formula  system  method  remark  potential energy (relative to the slab at rest and the projectile far away) [eV]
HCl-dosed α-quartz SiO$_2$(0001) (9.7 geminal silanols nm⁻², 2.8 HCl nm⁻²)  one impact of a neutral 50 eV Ar atom, incident along the normal, on a line that passes 1.88 Å from Cl 2.1 Å above the top and 0.48 Å from H 0.6 Å above the top, slab at 0 K, at the moment of the greatest force on the projectile  PBEsol on r²SCAN geometries  not checked against measurements; one trajectory, not a mean  14.23
amorphous Al$_2$O$_3$ with fluorine, reconstructed  one impact of a neutral 50 eV Ar atom, perpendicular incidence, target point 0.1 Å from the highest Al, line 0.84 Å from F lying 1.3 Å above the top and 0.10 Å from Al lying at the top, substrate at 0 K, snapshot at the projectile's force maximum  RPBE on r²SCAN geometries  not checked against measurements; one trajectory, not a mean; a learned potential made the glass  12.33
bare Si(100) p(2x2) slab with tilted dimers  one impact of a neutral 50 eV Xe atom, normal incidence, impact line 1.79 Å from a top Si atom and 0.84 Å from another Si atom 1.4 Å below the top, slab at 0 K, at peak force on the projectile  RPBE on r²SCAN geometries  not checked against measurements; one trajectory, not a mean  11.39
β-phase Si$_3$N$_4$(0001) functionalized with 6.0 NH$_2$ nm⁻² and 6.0 NH nm⁻²  one impact of a neutral 50 eV Ar atom, incident along the normal, on a line that passes 1.55 Å from H 0.1 Å above the top and 0.40 Å from H 0.8 Å below the top, slab at 0 K, at the moment of the greatest force on the projectile  r²SCAN+rVV10 on r²SCAN geometries  not checked against measurements; one trajectory, not a mean  15.17
Mo(110)(2×1)-O at half-monolayer coverage, threefold-hollow sites  one impact of a neutral 35 eV Ar atom, incident along the normal, on a line that passes 0.97 Å from Mo 0.1 Å below the top and 1.70 Å from Mo at the top, slab at 0 K, at the moment of the greatest force on the projectile  r²SCAN+rVV10 on r²SCAN geometries  not checked against measurements; one trajectory, not a mean  18.61
clean m-HfO$_2$($\bar{1}$11)  one impact of a neutral 50 eV Ar atom, tilted 75° from normal incidence, impact parameter 1.67 Å relative to Hf 0.9 Å under the top and 1.94 Å relative to O 0.4 Å under the top, 0 K, at the instant of greatest force acting on the projectile  PBEsol on r²SCAN geometries  not checked against measurements; one trajectory, not a mean  5.46
(100)-oriented Si$_{0.5}$Ge$_{0.5}$ (2×1 surface reconstruction, termination of 1 Cl/dimer atom)  one impact of a neutral 50 eV Ar atom, perpendicular incidence, target point 0.1 Å from the highest Si, line 0.64 Å from Cl lying 1.9 Å above the top and 0.10 Å from Si lying at the top, substrate at 0 K, snapshot at the projectile's force maximum  RPBE on r²SCAN geometries  not checked against measurements; one trajectory, not a mean  20.68